SnP (space group I4mm) ((001) top surface, current along [100], single crystal with fully diffuse surfaces) was studied in r²SCAN + a Boltzmann size-effect model (remark: not checked against measurements; its bulk resistivity comes from a calculation that missed its lab check), where its thin-film resistivity at 295 K and 5 nm thickness equals 9.37 micro-ohm cm, its thin-film resistivity at 295 K and 10 nm thickness equals 7.64 micro-ohm cm and its thin-film resistivity at 295 K and 20 nm thickness equals 6.76 micro-ohm cm. Within r²SCAN+rVV10, one triplet O2 molecule in amorphous Al2SiO5 (at one cell's bottleneck, in a ring of 3 Al, 4 Si and 7 O atoms, centred 1.56 Å from the nearest atom of the undisturbed glass, closest contact O to O 2.28 Å) (remark: a learned potential made the glass; bonds of the glass change; the search can miss sites where the gas takes an electron or reacts) is found to have a hop length of 6.4 Å, a maximum net displacement of a glass atom in the jump over the barrier of 0.7 Å, an energy barrier for that single jump from its higher-energy side at coarser settings of 1.17 eV and a saddle-point energy of that single hop relative to its lower-energy endpoint (lower-precision settings) of 2.16 eV.